First-principles data

| crystal | symmetry | system | method | remark | result |
|---|---|---|---|---|---|
| SiMe3(NMe2) adsorbed on bare RuO2(110) | - | non-dissociative adsorption, θ = 0.85 nm⁻² | vdW-DF2 | the same calculation in r2SCAN+rVV10 missed its lab check; at best metastable, as a reacted form is lower in r2SCAN+rVV10 | adsorption energy E_ads (negative = exothermic) -1.36 eV |
| a-InZnO (In:Zn = 1:1) | - | O atom (bonded to 2 In and 2 Zn; 3.38 Å from the defect) at an O vacancy holding one H (charge +1; as H on metal; the missing O was bonded to 1 In and 3 Zn; nearest metals Zn at 1.9 Å, Zn at 2.0 Å, Zn at 2.2 Å, In at 2.4 Å and Zn at 3.0 Å) | HSE06 on r2SCAN geometries | such values missed their lab check; a learned potential made the glass | ¹⁷O quadrupolar coupling constant C_Q 3.42 MHz |
| amorphous InGaZnO4 of low density (4.75 g/cm³) | - | O atom (of a hydroxyl; neighbours Zn at 1.95 Å (which has 3 O), In at 2.13 Å (4 O); H at 0.974 Å; 0.97 Å from the defect) at an O vacancy holding two H (charge +2; as one H on metal and a hydroxyl; the missing O was bonded to 2 In and 1 Ga; nearest metals Ga at 1.7 Å, In at 2.0 Å, In at 2.3 Å, In at 3.6 Å and Zn at 4.6 Å) | HSE06 on r2SCAN geometries | such values missed their lab check; a learned potential made the glass | ¹⁷O quadrupolar coupling constant C_Q 7.14 MHz; EFG tensor asymmetry 0.54 |
| substitutional defect Ga_W in an unsupported 2H-WSe2 sheet one monolayer thick | - | - | r2SCAN+rVV10 + SOC | such values missed their lab check | (+/0) charge transition level above the VBM -0.20 eV; donor ionization energy (+/0) 1.61 eV; Fermi-level position of the +1/0 charge-state transition, with the vacuum level as zero -5.29 eV; acceptor ionization energy (0/-) 0.75 eV; (0/-) charge transition level below the CBM 0.66 eV; Fermi-level position of the 0/-1 charge-state transition, with the vacuum level as zero -4.34 eV |
| initially clean m-ZrO2(-111) with substitutional S_O at an areal density of 0.8 nm⁻² | - | 1.33 nm² supercell | r2SCAN+rVV10 | - | E_HOMO of the slab's top half (vs. vacuum level) -6.90 eV; conduction band minimum of the slab's upper half relative to vacuum -3.02 eV |
| YSi | Cmcm | jump of one host Si atom into a neighboring Si vacancy, 2.5 Å jump with fractional vector 0, -0.15, -0.5 | RPBE + a wind-force scattering model | the same calculation in r2SCAN missed its lab check; not relaxed in its magnetic state; its sign is often wrong in transition metals | wind effective valence times resistivity, K, with the current parallel to the atomic jump (negative sign for a wind force along the electron flow) 84 μΩ·cm |
| amorphous In-Ga-Zn oxide (In:Ga:Zn = 2:1:2) | - | O atom (bonded to 1 In, 1 Ga and 1 Zn; 3.25 Å from the defect) at interstitial H (charge +1; as a hydroxyl; nearest metals In at 2.6 Å, Zn at 2.7 Å, In at 2.7 Å, In at 2.7 Å and In at 2.8 Å) | r²SCAN | not checked against measurements; a learned potential made the glass; without the cell's charged background, about 0.2 eV higher per unit of positive charge; with the core hole its sign may differ | initial-state chemical shift of the O 1s binding energy from its mean in the defect-free film -0.05 eV; initial-state O 1s core-level shift (CLS) from the same atom's binding energy in the pristine structure 0.01 eV |
| gaseous FeH(CO)2 | - | name: dicarbonylhydridoiron | PBE0-D3(BJ)//ωB97X-D3(BJ) | a ground state's spin is unsure | electronic spin-state splitting E_doublet − E_quartet 0.24 eV |
| Ta2Si | I4/mcm | Si on Ta's site | r2SCAN + dilute-defect thermodynamics with r2SCAN vibrations | not checked against measurements | log10 of the equilibrium defect concentration per lattice site at 400 °C in the stoichiometric crystal -19.0; log10 of the equilibrium defect site fraction (per lattice site) at 400 °C, 0.2 at.% Si excess -2.7; log10 of the equilibrium defect site fraction (per lattice site) at 400 °C, 0.2 at.% Ta excess -41.3 |
| reaction HCl* + O* → OH* + Cl* on Si-terminated C54-TiSi2(111) | - | - | r2SCAN+rVV10//rev-vdW-DF2 | not checked against measurements | reaction energy with each species adsorbed separately -0.62 eV |
| gas-phase reaction e + MoHF → MoF + H⁺ + 2e | - | - | CCSD(T)//ωB97X-D3(BJ) | not checked against measurements | thermodynamic threshold energy at 0 K 16.16 eV |
| Os (osmium) | P63/mmc | unsupported (0001) film with a thickness of 2.38 nm, made, [11-20] transport, 11 ML slab, 300 K | PBEsol on rescaled r2SCAN geometries | not checked against measurements | width-normalized ballistic conductance at ΔEF = -0.2 eV 39.0 G₀/nm; width-normalized ballistic conductance at ΔEF = -0.1 eV 38.7 G₀/nm; width-normalized ballistic conductance at ΔEF = +0.1 eV 38.9 G₀/nm; width-normalized ballistic conductance at ΔEF = +0.2 eV 39.1 G₀/nm |
| amorphous In-Ga-Zn-O (In:Ga:Zn = 2:2:1) | - | Zn atom (bonded to 4 O at 1.94 to 2.09 Å), non-defective cell, melt-quench realization 4 | r2SCAN with semicore states | such values missed their lab check; a learned potential made the glass | ⁶⁷Zn quadrupolar coupling constant C_Q -21.5 MHz |
| atomic Mo bound to the boron-modified Mo(110) surface (23.2 B adatoms per nm²) | - | supercell area of 1.12 nm² | r2SCAN+rVV10//rev-vdW-DF2 | the same calculation in rev-vdW-DF2 missed its lab check on clean surfaces | formation energy with solid elemental Mo as reference -0.66 eV; change in adsorption energy relative to the clean surface (positive = weaker binding) -1.84 eV |
| amorphous In-Ga-Zn-O (In:Ga:Zn = 3:1:2) | - | O atom (neighbours In at 2.06 Å (which has 5 O), In at 2.08 Å (6 O), In at 2.10 Å (6 O)), defect-free quenched model 4 in its rearranged, lower-energy state, convolved with a 1 eV broadening function, energy axis calibrated on the observed ZnO peak | r2SCAN with half a core hole | not checked against measurements; a learned potential made the glass | O K-edge XANES peak height (absolute cross section, peak 1 of 3) 0.90 Mb; X-ray absorption cross-section σ at the 2nd of 3 O K-edge peaks 1.08 Mb; maximum cross-section of the 3rd of 3 peaks in the O K-edge absorption spectrum 0.85 Mb |
| ordered Hf0.5Zr0.5O2 | Pc | aluminum substitutional on zirconium, polar orthorhombic phase, Hf and Zr in alternate (001) planes, charge +1, spin 1, about C1 symmetry, nucleus: O with 1 Al at 1.95 Å, 1 Zr at 2.05 Å and 1 Hf at 2.19 Å, 2.4 Å from the atom with the most spin | HSE | a lower, rearranged state exists | Fermi contact hyperfine coupling a_iso of ¹⁷O -16.4 MHz; ¹⁷O anisotropic hfi parameter (A∥ − a)/2 -9.87 MHz; ¹⁷O quadrupolar coupling constant CQ -1.92 MHz; asymmetry parameter of the electric-field-gradient (EFG) tensor 0.58; N↑ − N↓ in the atom's Voronoi cell 0.156 electrons; local s-channel spin population (PAW-sphere projection) 0.005 electrons |